DFT results

GdCoGe in Pnma / r2SCAN / D(EF): 0.48 per eV per atom
FePtCu in Imm2 / r2SCAN / distance between the nearest iron and copper atoms: 2.63 angstrom / distance between the nearest platinum and copper atoms: 2.63 angstrom
Sc2NbMn5B2 (scandium niobium manganese boride) in P4/mbm / r2SCAN + spin-orbit coupling / Nb orbital magnetic moment (spin quantization axis along c): -0.020 Bohr magnetons / orbital magnetic moment of niobium with spins along the a axis: -0.023 Bohr magnetons
Sc2GeI2 in R-3m / r2SCAN+rVV10 shifted to the HSE06 gap / calculated energy difference ΔE (absorption onset minus band gap): 0.77 eV / absorption threshold for vertical transitions at α = 10 μm⁻¹: 1.21 eV / ideal solar cell efficiency η (thickness L = 0.5 μm, direct absorption): 5.7 %
SrAuScSe3 (strontium gold scandium selenide) in Cmcm / r2SCAN / electron density-of-states effective mass: 1.3 m_e / effective density of states in the conduction band at 300 K: 3.7e+19 cm⁻³ / energy distance from the lowest conduction band to the next: 0.00 eV / mh*: 0.69 m_e / hole DOS mass mdh: 0.98 m_e / VB effective density of states at 300 K: 2.4e+19 cm⁻³
Sc10Ge4N3 in I4/mmm / r2SCAN / Fermi-level DOS projected onto Sc 3d orbitals (per eV per Sc atom): 0.91 / Fermi-level DOS projected onto Ge 4s orbitals (per eV per Ge atom): 0.009 / Fermi-level DOS projected onto Ge 4p orbitals (per eV per Ge atom): 0.12 / Fermi-level DOS projected onto N 2p orbitals (per eV per N atom): 0.048
Ba2PdO3 (barium palladium oxide) in Immm / r2SCAN / bulk modulus B: 97 GPa
Mn3Sn2VP6O24 in R3 / r2SCAN+U / spin splitting between the valence band edges: 0.77 eV / spin splitting between the conduction band edges: 0.85 eV
intermetallic Ba2Ag3Zn4Al in P-4m2 / r2SCAN / hyperbolic bandwidth: 0.00 eV / ⟨ε2^inter⟩ (800–2500 nm): 46
C15H17F2NO2 in P2_1 / r2SCAN+rVV10 / effective mass of electrons along the crystallographic b axis: 5.4 m_e / conduction-band effective mass along a: 15 m_e
Y4C3 (yttrium carbide) in I-43d / r2SCAN / elastic tensor component C11: 113 GPa / elastic tensor component C12: 65.3 GPa / elastic tensor component C44: 31.4 GPa
CaNiPd3O8 (calcium nickel palladium oxide) in R-3m / r2SCAN+U / in-plane electron effective mass m*ab: 1.5 m_e / electron effective mass along c: 3.2 m_e
intermetallic HfZr3Pd12 in P4/mmm / r2SCAN / Fermi-level DOS projected onto Hf 5d orbitals (per eV per Hf atom): 0.29 / Fermi-level DOS projected onto Zr 4d orbitals (per eV per Zr atom): 0.66 / Fermi-level DOS projected onto Pd 4d orbitals (per eV per Pd atom): 0.050
BaMgBiF in P4/nmm / r2SCAN+rVV10 / valence-band hole effective mass within the ab plane: 0.36 m_e
C24H30N8O6S2 in P-1 / r2SCAN+rVV10 shifted to the HSE06 gap / zero-frequency electronic refractive index: 1.82 / ε_inf: 3.30 / refractive index at a wavelength of 589 nm: 1.93 / long-wavelength birefringence: 0.470 / optical anisotropy Δn (589 nm): 0.670 / absorption threshold for vertical transitions at α = 1 μm⁻¹: 3.19 eV
PbNi(SeO3)2 in Pnma / r2SCAN+U / mean local plus induced spin moment per Ni atom: 2 Bohr magnetons